DFT-r2SCAN run on orthorhombic Mo4Al3Pt in Cmm2 finished: DOS near E_F (about ±0.2 eV) = 0.605 states/eV per atom
DFT-PBEsol run on hexagonal Pd2AuZn6 in P-62m finished: DOS near E_F (about ±0.2 eV) = 0.301 states/eV per atom
DFT-HSE06 run on tetragonal HfGa2Al in I4/mmm, constrained to the TaGa2Al lattice finished: DOS near E_F (about ±0.2 eV) = 0.226 states/eV per atom, Fermi-surface average of v_F = 8.726 10⁵ m/s
WC run on rocksalt GaTe in Fm-3m, uniaxial [111] strain of -3%, laterally clamped finished: DOS near E_F (about ±0.2 eV) = 0.394 states/eV per atom, Fermi-surface average of v_F = 11.52 10⁵ m/s
vdW-DF3-opt2 run on SnSe in Fmm2, at 4 GPa finished: DOS near E_F (about ±0.2 eV) = 0.233 states/eV per atom, Fermi-surface average of v_F = 5.504 10⁵ m/s
TASK run on tetragonal In2AsN in P4/mmm, at 2 GPa finished: DOS near E_F (about ±0.2 eV) = 0.376 states/eV per atom, Fermi-surface average of v_F = 5.031 10⁵ m/s
DFT-HSE06 run on hexagonal Ti3Ir2NiAl3 in P-62m, (0001)-plane biaxial strain: +4.5%, cell clamped out of plane finished: DOS near E_F (about ±0.2 eV) = 0.143 states/eV per atom, total energy per atom referenced to zero strain = 77.02 meV per atom, ⟨σ_∥⟩ (tension positive) = 16.78 GPa
DFT-HSE06 run on tetragonal AgY2 in P4/mmm, constrained to the MgY2 lattice finished: DOS near E_F (about ±0.2 eV) = 1.037 states/eV per atom
rMS-RPBEl run on tetragonal Ti2ZnSn in P4/mmm finished: DOS near E_F (about ±0.2 eV) = 0.985 states/eV per atom, Fermi-surface average of v_F = 2.707 10⁵ m/s
DFT (LDA) run on PbZn2SeTe2 in P3m1 finished: DOS near E_F (about ±0.2 eV) = 0.185 states/eV per atom
DFT-r2SCAN run on Zr2ZnN in R-3m finished: DOS near E_F (about ±0.2 eV) = 0.463 states/eV per atom, Fermi-surface average of v_F = 4.006 10⁵ m/s, polarization-averaged intraband plasma energy = 3.925 eV, Drude ħω_p (ab-plane component) = 4.169 eV, unscreened plasma frequency along c = 3.386 eV, orientationally averaged ρλ figure of merit = 15.63 10⁻¹⁶ Ω m²
DFT-r2SCAN run on orthorhombic LaInZnSn in Pmmm finished: DOS near E_F (about ±0.2 eV) = 0.452 states/eV per atom, polarization-averaged intraband plasma energy = 5.751 eV, orientationally averaged ρλ figure of merit = 12.82 10⁻¹⁶ Ω m²